Simulation summary

zinc oxide (P63mc), wurtzite structure, in shear on (0001) along [1-100], other stresses relaxed / r2SCAN meta-GGA / min. Zn-O distance at max. stress (neighbors defined at zero strain): 1.96 Å / maximum Zn–O bond length at peak stress (bonds as defined in the unstrained crystal): 2.04 Å
gaseous [Zn(OH)2]2 / PBE0-D3(BJ) / shortest Zn-O distance, centre to ligand: 1.785 Å / longest Zn-O bond length, centre to ligand: 1.934 Å / central Zn atomic charge from intrinsic atomic orbitals: 1.48 e / Bader charge of the central Zn atom: 1.30 e / spacing between the two central atoms: 2.942 Å
gaseous Zn(acac)2(NMe3), acac: acetylacetonato / PBE0-D3(BJ) / shortest Zn-O distance, centre to ligand: 2.011 Å / longest Zn-O bond length, centre to ligand: 2.026 Å / coordination bond length Zn-N, central atom to ligand: 2.146 Å / central Zn atomic charge from intrinsic atomic orbitals: 1.52 e / Bader charge of the central Zn atom: 1.38 e
gaseous Zn(O2CH)2⁻, doublet, rearranged, anion of: bis(formato)zinc / ωB97X-D3(BJ) / shortest Zn–O distance: 2.027 Å
gaseous Zn(OH)(hfac)⁻, doublet, anion of: (hexafluoroacetylacetonato)(hydroxo)zinc / ωB97X-D3(BJ) / length of the shortest bond between central Zn and ligand O: 1.839 Å / longest Zn(center)–O(ligand) distance: 1.921 Å / smallest angle subtended at zinc by two bonded oxygen atoms: 102 ° / widest angle at zinc between two Zn–O bonds: 131 °
gaseous Zn(OEt)2⁻, doublet, anion of: diethoxozinc / ωB97X-D3(BJ) / length of the shortest bond between central Zn and ligand O: 1.907 Å / longest Zn(center)–O(ligand) distance: 1.916 Å / O–Zn–O angle: 114 °
gaseous Zn(O2CH)⁻, singlet, rearranged, anion of: (formato)zinc / ωB97X-D3(BJ) / shortest Zn–O distance: 2.181 Å
gaseous Zn(mmp)2, mmp: 1-methoxy-2-methyl-2-propoxo / PBE0-D3(BJ) / shortest Zn-O distance, centre to ligand: 1.820 Å / longest Zn-O bond length, centre to ligand: 2.237 Å / central Zn atomic charge from intrinsic atomic orbitals: 1.45 e / Bader charge of the central Zn atom: 1.30 e
gaseous Zn(O2CH), name: (formato)zinc / ωB97X-D3(BJ) / length of the shortest bond between central Zn and ligand O: 2.096 Å / longest Zn(center)–O(ligand) distance: 2.104 Å / O–Zn–O angle: 63 °
gaseous Zn(OMe)2⁺, doublet, cation of: dimethoxozinc / ωB97X-D3(BJ) / length of the shortest bond between central Zn and ligand O: 1.726 Å / longest Zn(center)–O(ligand) distance: 1.889 Å / O–Zn–O angle: 173 °
gaseous Zn(OH)2⁻, doublet, anion of: dihydroxozinc / ωB97X-D3(BJ) / length of the shortest bond between central Zn and ligand O: 1.902 Å / longest Zn(center)–O(ligand) distance: 1.910 Å / O–Zn–O angle: 120 °
gaseous Zn(acac)2(OMe2), acac: acetylacetonato / PBE0-D3(BJ) / shortest Zn-O distance, centre to ligand: 1.944 Å / longest Zn-O bond length, centre to ligand: 2.519 Å / central Zn atomic charge from intrinsic atomic orbitals: 1.53 e / Bader charge of the central Zn atom: 1.40 e